Computed values

At the r2SCAN level, the hexagonal Mn3Ru2Si3 (10-11) surface in P63/mcm shows an E_surf of 1.54 J/m^2.

According to LDA, the trigonal WAlSi (10-10) surface in P3212 has an E_surf of 2.53 J/m^2.

At the r2SCAN level, the rhombohedral Ba8La15CrO32 (21-31) surface in R-3m shows an E_surf of 0.89 J/m^2.

At the r2SCAN level, the trigonal Ca3Ga3Ge2TaO14 (11-21) surface in P321 shows an E_surf of 1.07 J/m^2.